Computed values

ordered PbS0.25Te0.75 (#12), +0.75% [010] uniaxial strain by DFT-r2SCAN (remark: doubtful) → mean electronic relative permittivity 20.27, long-wavelength refractive index (mean over directions) 4.502
Hf2PbGeO8 (#35) by DFT-PBEsol (remark: doubtful) → mean electronic relative permittivity 5.527, mean lattice thermal conductivity at 300 K 9.342 W/(m K), mean lattice thermal conductivity at 300 K with a single isotope of each element 9.377 W/(m K), long-wavelength refractive index (mean over directions) 2.351
ordered Mo0.5W0.5O3 (#2) by DFT-r2SCAN → mean electronic relative permittivity 5.448, long-wavelength refractive index (mean over directions) 2.334
Bi6WO12 (R-3), +4.5% shear strain between [1-100] and [11-20] by r2SCAN+D3(BJ) → mean electronic relative permittivity 6.027, long-wavelength refractive index (mean over directions) 2.455
CsTlGeCl5Br (#44) by DFT-PBEsol → mean electronic relative permittivity 3.673, long-wavelength refractive index (mean over directions) 1.916
KRbRuO2Cl4 (#119) by DFT (LDA) → mean electronic relative permittivity 3.167, long-wavelength refractive index (mean over directions) 1.780
YSc2In2N5 (#8), +4.5% (001) biaxial strain, out-of-plane dimension fixed by DFT-PBEsol (remark: doubtful) → mean electronic relative permittivity 10.21, long-wavelength refractive index (mean over directions) 3.195
ordered Mg0.5Cd0.25Zn0.25O (#38) by DFT-PBEsol (remark: doubtful) → mean electronic relative permittivity 4.210, mean lattice thermal conductivity at 300 K 17.16 W/(m K), mean lattice thermal conductivity at 300 K with a single isotope of each element 18.02 W/(m K), long-wavelength refractive index (mean over directions) 2.052
PdF4 (#43), +2.4% (001) biaxial strain, out-of-plane dimension fixed by DFT-r2SCAN (remark: doubtful) → mean electronic relative permittivity 3.965, long-wavelength refractive index (mean over directions) 1.991
CsLiZn2P2 (P-3m1) by DFT-PBEsol (remark: doubtful) → mean electronic relative permittivity 9.753, long-wavelength refractive index (mean over directions) 3.123
ordered Al1.5Ga0.5S2Te (#8) by DFT-PBEsol → mean electronic relative permittivity 6.215, long-wavelength refractive index (mean over directions) 2.493
La4N2S3 (#15), +3% [010] uniaxial strain by r2SCAN+D3(BJ)-ATM → mean electronic relative permittivity 6.295, long-wavelength refractive index (mean over directions) 2.509
SbP3 (#146) by DFT-r2SCAN (remark: doubtful) → mean electronic relative permittivity 17.54, long-wavelength refractive index (mean over directions) 4.188
BaZrN2 (#129), external pressure of 12 GPa by BLYP (remark: doubtful) → mean electronic relative permittivity 7.527, long-wavelength refractive index (mean over directions) 2.744
ordered Mg0.5Cd0.25Zn0.25Se (#38) by DFT-r2SCAN → mean electronic relative permittivity 5.222, long-wavelength refractive index (mean over directions) 2.285
Li2LaBiSe4 (P2/m) by DFT-PBEsol → mean electronic relative permittivity 9.404, long-wavelength refractive index (mean over directions) 3.067